Calculated properties

Task: estimate the r2SCAN+U+rVV10 result for CsCr(NH3)6(ClO4)2Cl2 (R-3).
Answer: mean Bader basin volume (Cs) 35.9 Å³, mean Bader basin volume (Cr) 8.4 Å³, mean Bader basin volume (O) 17.1 Å³, mean Bader basin volume (N) 14.4 Å³, mean Bader basin volume (H) 3.4 Å³ and mean Bader basin volume (Cl) 20.0 Å³

Q: What does r2SCAN+U give for Mg₂FeTaO₆ (magnesium iron tantalum oxide) (#11)?
A: The mean Bader basin volume (Mg) is 5.0 Å³, the mean Bader basin volume (Fe) is 7.5 Å³, the mean Bader basin volume (Ta) is 8.8 Å³ and the mean Bader basin volume (O) is 12.9 Å³.

Q: What does r²SCAN give for ZrCo₄Ge₆ (zirconium cobalt germanide) (#121)?
A: The mean Bader basin volume (Zr) is 14.3 Å³, the mean Bader basin volume (Co) is 12.2 Å³ and the mean Bader basin volume (Ge) is 16.4 Å³.

Q: What does r²SCAN give for Y₂CP (#1)?
A: The mean Bader basin volume (Y) is 15.4 Å³, the mean Bader basin volume (C) is 14.8 Å³ and the mean Bader basin volume (P) is 30.2 Å³.

Q: What does r²SCAN give for CoPt3Cu2 (Cmmm)?
A: The mean Bader basin volume (Co) is 9.8 Å³, the mean Bader basin volume (Pt) is 16.9 Å³ and the mean Bader basin volume (Cu) is 10.2 Å³.

Task: estimate the r²SCAN result for intermetallic Y₁₁Co₄Ga₉ (#65).
Answer: mean Bader basin volume (Y) 16.7 Å³, mean Bader basin volume (Co) 19.8 Å³ and mean Bader basin volume (Ga) 26.7 Å³

Task: estimate the r²SCAN result for intermetallic SrIn₅Ga (#123).
Answer: mean Bader basin volume (Sr) 19.4 Å³, mean Bader basin volume (In) 29.7 Å³ and mean Bader basin volume (Ga) 21.4 Å³

Q: What does r²SCAN give for Sr12Au6In (Im-3)?
A: The mean Bader basin volume (Sr) is 26.8 Å³, the mean Bader basin volume (Au) is 44.6 Å³ and the mean Bader basin volume (In) is 80.0 Å³.

Q: What does r2SCAN+rVV10 give for CsRb4NaBi2 (P-6m2)?
A: The mean Bader basin volume (Cs) is 44.0 Å³, the mean Bader basin volume (Rb) is 36.1 Å³, the mean Bader basin volume (Na) is 18.0 Å³ and the mean Bader basin volume (Bi) is 86.5 Å³.

Task: estimate the r²SCAN result for Sr₃Sn₂S₇ (strontium tin sulfide) (#55).
Answer: mean Bader basin volume (Sr) 18.7 Å³, mean Bader basin volume (Sn) 17.0 Å³ and mean Bader basin volume (S) 29.6 Å³

Task: estimate the r²SCAN result for Ba₂Cu₂PuS₅ (barium copper plutonium sulfide) (#12).
Answer: mean Bader basin volume (Ba) 25.9 Å³, mean Bader basin volume (Cu) 13.4 Å³, mean Bader basin volume (Pu) 18.7 Å³ and mean Bader basin volume (S) 27.2 Å³

Q: What does r²SCAN give for ScRhZn2 (I4/mmm)?
A: The mean Bader basin volume (Sc) is 10.1 Å³, the mean Bader basin volume (Rh) is 20.5 Å³ and the mean Bader basin volume (Zn) is 15.0 Å³.